First-principles data

According to r²SCAN, an In atom (with a share of the trapped electrons; neighbours O at 2.09, 2.20 and 2.22 Å; nearest metal Zn at 2.91 Å; 3.87 Å from the defect) at interstitial H (charge -1; as a hydroxyl; nearest metals Zn at 2.3 Å, Ga at 2.5 Å, Zn at 2.8 Å, Ga at 2.9 Å and Ga at 3.2 Å) in a-InGaZnO$_{4}$ (remark: a learned potential made the glass; it may ionize in a larger cell; metals trap two of the electrons, and in HSE06 such forms are almost never as stable as charge +1; includes a lasting rearrangement of the glass) has an increase in s-electron count within the atomic sphere relative to the same atom without the defect of 0.23. At the r²SCAN level, a Ga atom (with a share of the trapped electrons; neighbours O at 1.88, 1.90 and 1.91 Å; nearest metal Ga at 2.49 Å; 3.48 Å from the defect) at interstitial H (charge -1; as a hydroxyl; nearest metals Ga at 2.6 Å, Ga at 2.6 Å, Ga at 2.8 Å, Ga at 2.8 Å and Ga at 2.9 Å) in amorphous Ga2O3 (remark: a learned potential made the glass; metals trap two of the electrons, and in HSE06 such forms are almost never as stable as charge +1) shows an increase in s-electron count within the atomic sphere relative to the same atom without the defect of 0.12.